When 1T-PtTe$_{2}$ is calculated with DFT-LDA, the electronic density of states near the Fermi level (within about 0.2 eV) is 0.442 states/eV per atom.
We ran revPBE on a sheet of CuO (on the lattice of SnO) and found that its electronic density of states near the Fermi level (within about 0.2 eV) is 1.242 states/eV per atom.
We ran DFT (PBEsol) on MgSiPAs (R3m, rhombohedral) and found that its electronic density of states near the Fermi level (within about 0.2 eV) is 0.367 states/eV per atom and its mean Fermi velocity ⟨v$_{F}$⟩ is 3.567 10⁵ m/s.
We ran DFT (PBE) on BaGd (Pm-3m, cubic) (remark: doubtful) and found that its electronic density of states near the Fermi level (within about 0.2 eV) is 2.385 states/eV per atom and its spin polarisation in the vicinity of the Fermi level is -32.73 %.
When NaAlNb2O6 (P4/mmm) (at 10 GPa) is calculated with DFT (PBE), the electronic density of states near the Fermi level (within about 0.2 eV) is 0.187 states/eV per atom.
When BaCaNI (Pmm2, orthorhombic) is calculated with DFT (PBE), the electronic density of states near the Fermi level (within about 0.2 eV) is 0.102 states/eV per atom and the mean Fermi velocity ⟨v$_{F}$⟩ is 2.687 10⁵ m/s.
We ran optB88-vdW on BaCrSb$_{2}$ (I4/mmm, tetragonal) (under 6 GPa) and found that its electronic density of states near the Fermi level (within about 0.2 eV) is 0.685 states/eV per atom and its highest spin magnetic moment among all atomic sites is 3.018 μB.
When LuCeSn$_{6}$ (P4/mmm, tetragonal) is calculated with DFT (PBE) (remark: doubtful), the electronic density of states near the Fermi level (within about 0.2 eV) is 1.074 states/eV per atom and the highest spin magnetic moment among all atomic sites is 0.673 μB.
When Si$_{4}$GeSn$_{3}$ (P2, monoclinic) is calculated with rVV10, the electronic density of states near the Fermi level (within about 0.2 eV) is 0.039 states/eV per atom.
When WMo (R-3m) is calculated with SCAN, the electronic density of states near the Fermi level (within about 0.2 eV) is 0.697 states/eV per atom.
When AgTiAl$_{2}$ (P-6m2, hexagonal) (in the unit cell of AgCuAl$_{2}$) is calculated with DFT (PBE), the electronic density of states near the Fermi level (within about 0.2 eV) is 0.533 states/eV per atom, the mean Fermi velocity ⟨v$_{F}$⟩ is 3.911 10⁵ m/s, the isotropically averaged Drude plasma energy is 4.093 eV, the free-carrier plasma energy in the ab plane is 4.582 eV, the Drude plasma frequency for light polarized along c is 2.878 eV and the orientationally averaged ρλ figure of merit is 14.25 10⁻¹⁶ Ω m².
We ran DFT (PBE) on NiSiAs (F-43m, cubic) and found that its electronic density of states near the Fermi level (within about 0.2 eV) is 0.543 states/eV per atom and its mean Fermi velocity ⟨v$_{F}$⟩ is 6.294 10⁵ m/s.
We ran DFT (PBEsol) on Hg$_{2}$O (Pn-3m, cubic) (remark: doubtful) and found that its electronic density of states near the Fermi level (within about 0.2 eV) is 0.219 states/eV per atom.
When W$_{3}$Ta$_{3}$PtAg (Pmmm, orthorhombic) (under biaxial strain of -0.75% in the (001) plane) is calculated with DFT (PBEsol), the electronic density of states near the Fermi level (within about 0.2 eV) is 0.784 states/eV per atom, the strain energy E$_{s}$ is 2.166 meV atom⁻¹ and the mean in-plane normal stress in the tension-positive convention is -2.841 GPa.
We ran DFT (PBE) on epsilon-Ti$_{2}$N (P4$_{2}$/mnm, tetragonal) and found that its electronic density of states near the Fermi level (within about 0.2 eV) is 0.501 states/eV per atom, its isotropically averaged Drude plasma energy is 3.783 eV, its free-carrier plasma energy in the ab plane is 3.054 eV, its Drude plasma frequency for light polarized along c is 4.928 eV, its orientationally averaged ρλ figure of merit is 13.06 10⁻¹⁶ Ω m² and its ρλ figure of merit for basal-plane transport is 20.37 10⁻¹⁶ Ω m².
When Ag3AuCu2Sn2 (Amm2) (-2.25% biaxial strain in the (001) plane) is calculated with DFT (PBEsol), the electronic density of states near the Fermi level (within about 0.2 eV) is 0.260 states/eV per atom and the mean in-plane normal stress in the tension-positive convention is -2.586 GPa.